Simulation summary

compound & symmetry & theory & result \\
\hline
Rh2CrAl & P4/mmm & r²SCAN & bare conduction-electron plasma energy E$_p$ 3.30 eV; lowest principal unscreened plasma frequency 3.23 eV; lowest volume plasmon energy E$_p$ 17.43 eV; solar absorptance of an opaque sample 43 %; visible light transmittance of a 10 nm film 22 %; spectral width of the hyperbolic regime 0.00 eV \\
Y$_4$Pd$_3$Ga & Pmm2, orthorhombic & r²SCAN & spectral width of the hyperbolic regime 0.00 eV; average interband ε₂ between 800 and 2500 nm 39 \\
C8H15NO2 & P-1 & r2SCAN+rVV10 & hole mass m$_h$ at 6 degrees from [1−10] 7.2 m0; hole mass m$_h$ at 18 degrees from [110] 37 m0 \\
CuIrAsO6 & P-31c & r²SCAN & density 7.67 g/cm³ \\